Computed values

Formula, Symmetry, Case, Theory, Result
Ta₃NbO₁₀, Cm, -, PBEsol, crystallographic density Dx 6.857 g/cm³; nearest-neighbor distance averaged over all atoms 1.929 Å; unit cell dimension a 7.676 Å; lattice constant b 7.716 Å; lattice parameter c 6.786 Å; conventional unit-cell parameter β 106.5 degrees
MoCoNi3Si7, R3m, "Sn substituting for Si (site 5 of 7), 1 in 21", r²SCAN, electronic density of states near the Fermi level (within about 0.4 eV) 0.407 states/eV per atom
A15 Nb3Ga, Pm-3n, "neutral Nb vacancy, 32-atom cell", PBE, average outward relaxation of the first-neighbor shell around the defect 0.006 Å; displacement d_max of the most displaced host atom 0.197 Å
LaOBiSe2, -, sheet, PBE, effective mass of electrons 0.14 m_e